First-principles data

According to HISS, F on O's site in amorphous InGaZnO4 (at an O site originally bonded to Zn at 1.92 Å, Zn at 1.95 Å, In at 2.09 Å, Zn at 2.22 Å) (remark: a learned potential made the glass; not checked against measurements; one site in one model) has a Fermi level, counted upwards from the conduction band minimum, at which the ion takes two electrons and parts into a neutral O vacancy and a distant ion (charge +1) of 0.14 eV.